r2SCAN molecular dynamics run on bromine-modified monoclinic ZrO2(-111) (formerly bare, O substituted by 2 Br, 5.3 per nm²), recoil ejection of ZrBr2 from the surface, ZrBr2 given 12.04 eV along the outward surface normal as one unit, bound by 2 Zr-O and 2 Zr-Br bonds, Zr 1.93 Å beneath the top atom, 1.33 nm² cell, T = 0 K, one MD run, leaving fragment counted as the kicked atoms and any ligands that stayed on them, without those that detached (remark: may be off, as the trajectory didn't conserve energy well) finished: rise of the departing fragment (at 167.42 fs) = 3.53 Å, rise of the departing fragment (at 202.58 fs) = 4.01 Å, rise of the departing fragment (at 245.78 fs) = 4.53 Å, rise of the departing fragment (at 292.1 fs) = 5.02 Å
r2SCAN molecular dynamics run on non-crystalline Si2N2O carrying NH2 (1.7 per nm²), OH (3.4 per nm²) and NH (3.4 per nm²), recoil ejection of Si(OH) from the surface, Si(OH) given 21.47 eV along the outward surface normal as one unit, bound by 1 Si-O and 2 Si-N bonds, Si 2.26 Å beneath the top atom, 1.18 nm² cell, T = 0 K, one MD run, leaving fragment counted as the kicked atoms and any ligands that stayed on them, without those that detached (remark: a learned potential made the glass) finished: rise of the departing fragment (at 5.66 fs) = 0.53 Å, rise of the departing fragment (at 11.49 fs) = 1.02 Å, rise of the departing fragment (at 18.41 fs) = 1.51 Å, rise of the departing fragment (at 27.08 fs) = 2.01 Å, rise of the departing fragment (at 37.86 fs) = 2.51 Å, rise of the departing fragment (at 51.86 fs) = 3.03 Å
r2SCAN molecular dynamics run on rearranged form of bare monoclinic HfO2(001), then modified (O replaced by 2 Cl: 2.8 per nm²), recoil ejection of HfCl from the surface, kick along the outward normal to the group HfCl as a whole with ligands that it shared with its neighbours, which has 4 Hf-O, 1 Hf-Cl and 1 Cl-Hf bonds to the surface and whose Hf lies 3.39 Å below the highest atom, 1.06 nm² cell at 0 K, one trajectory after a recoil of 17.78 eV, the departing fragment being the kicked atoms with any ligands that hung on them, less any that have broken away (remark: may be off, as the trajectory didn't conserve energy well) finished: rise of the departing fragment (at 14.46 fs) = 0.56 Å, rise of the departing fragment (at 27.07 fs) = 1.00 Å, rise of the departing fragment (at 44.39 fs) = 1.53 Å, rise of the departing fragment (at 65.39 fs) = 2.06 Å, rise of the departing fragment (at 86.39 fs) = 2.52 Å, rise of the departing fragment (at 112.9 fs) = 3.02 Å
r2SCAN molecular dynamics run on aluminum (110) (clean starting surface, added oxygen coverage 2.2 nm⁻²), recoil ejection of AlO from the surface, single trajectory, E_recoil = 8.59 eV, whole-group kick of AlO (shared ligands counted) outward along the normal, 6 Al-Al + 1 Al-O + 2 O-Al anchoring bonds, Al depth 1.29 Å below the highest atom, 0.90 nm² cell at 0 K, departing fragment = kicked atoms + attached ligands − anything broken off finished: rise of the departing fragment (at 8.66 fs) = 0.52 Å, rise of the departing fragment (at 17.92 fs) = 1.02 Å, rise of the departing fragment (at 29.14 fs) = 1.55 Å, rise of the departing fragment (at 40.02 fs) = 2.03 Å, rise of the departing fragment (at 53.2 fs) = 2.53 Å, rise of the departing fragment (at 69.17 fs) = 3.00 Å